Q: What does r2SCAN give for La10Sn3Te3 in P-62m, no. 189?
A: The shear elastic modulus is 28 GPa and the tensile modulus is 71 GPa.

Q: What does r2SCAN give for Nb2NiSi2 in Immm, no. 71?
A: The shear elastic modulus is 136 GPa and the tensile modulus is 337 GPa.

Q: What does r2SCAN give for W2Fe3P in P63/mmc?
A: The shear elastic modulus is 120 GPa and the tensile modulus is 310 GPa.

Task: estimate the r²SCAN+D3 result for Rb2Te2 in P-62m.
Answer: shear elastic modulus 7 GPa and tensile modulus 17 GPa

Task: estimate the r2SCAN result for Ba2Ca(BO3)2 in C2/m.
Answer: shear elastic modulus 38 GPa and tensile modulus 99 GPa

Task: estimate the r²SCAN+rVV10 result for CoTaTe5 in Cmcm, no. 63.
Answer: shear elastic modulus 22 GPa and tensile modulus 57 GPa

Task: estimate the r2SCAN result for Y2Pt3Cu in P6_3/mmc, no. 194.
Answer: shear elastic modulus 64 GPa and tensile modulus 169 GPa

Task: estimate the r2SCAN result for Fe6GaAl5 in Cmmm, no. 65.
Answer: shear elastic modulus 80 GPa and tensile modulus 202 GPa

Task: estimate the r²SCAN+rVV10 result for Cs2Sb4S7 in C2/c, no. 15.
Answer: shear elastic modulus 10 GPa and tensile modulus 25 GPa

Q: What does PBEsol give for Dy5AuTl4 in P4/mmm?
A: The shear elastic modulus is 28 GPa and the tensile modulus is 74 GPa.

Q: What does r2SCAN give for Ti5Ge2Sb2 in Cmce, no. 64?
A: The shear elastic modulus is 51 GPa and the tensile modulus is 133 GPa.

Task: estimate the r²SCAN+rVV10 result for Ca4Al2Si2O11 in C2, no. 5.
Answer: shear elastic modulus 92 GPa and tensile modulus 230 GPa

Q: What does r2SCAN give for HfNiGe in Pnma, no. 62?
A: The shear elastic modulus is 95 GPa and the tensile modulus is 240 GPa.

Task: estimate the r²SCAN+D4 result for Sc4GeTe4 in C2/m, no. 12.
Answer: shear elastic modulus 35 GPa and tensile modulus 86 GPa

Q: What does r2SCAN give for Na2SO4 in Fd-3m, no. 227?
A: The shear elastic modulus is 37 GPa and the tensile modulus is 94 GPa.
Experimentally, Na2SO4 (thenardite, Fddd) has a shear modulus of 22.3 GPa (single crystal, 298 K, isotropic average).

Q: What does r²SCAN+U give for MgFeCr4O8 in F-43m?
A: The shear elastic modulus is 72 GPa and the tensile modulus is 192 GPa.